DFT results

- CH$_3$CH(CH$_3$)OH* → CH$_3$CH(CH$_3$)O* + H* on Mo(110) precovered with 2.9 (CH$_3$)$_3$CN/nm², slab cell with a surface area of 1.75 nm²: RPBE//rev-vdW-DF2 (remark: any barrier to entering the layer is left out) E$_{TS}$ relative to the gas-phase reactant 1.47 eV